Computed values

HISS+SOC predicts that tetragonal Ba2RuZnN [P4/mmm] has a density of states N(E) averaged over approximately EF ± 0.2 eV of 0.490 states/eV per atom. r²SCAN predicts that tetragonal Pt2Au [I4/mmm] has a ρab (phonon-limited, 300 K) of 12.07 μΩ cm, a phonon-induced electrical resistivity in the c direction at 300 K of 14.22 μΩ cm, a λe-ph of 0.426 and an electronic mean free path ℓ at 300 K of 7.367 nm. TM gives orthorhombic TiPd2 [Immm] a density of states N(E) averaged over approximately EF ± 0.2 eV of 0.550 states/eV per atom and an average Fermi velocity of 3.842 10⁵ m/s. HSE12 predicts that tetragonal Zr3ScAg4 [I4mm] has a cell volume per atom of 20.1 A^3/atom. MACE-MPA-0 (machine-learned potential) predicts that monoclinic AlAsO4 [P21] (remark: without LO-TO splitting) has a maximum zone-center phonon frequency (no LO-TO splitting) of 1051 1/cm. MS0 predicts that Ba3MgAg2 [P4/mmm] has a theoretical energy band gap of 0.00 eV. r²SCAN gives Nb3CoMo4 [P4/mmm] a magnetization M of 0.25 μB/atom. r²SCAN gives orthorhombic V2TaSn [Cmcm] (on the lattice of Ti2TaSn) (remark: without LO-TO splitting) a maximum zone-center phonon frequency (no LO-TO splitting) of 247 1/cm.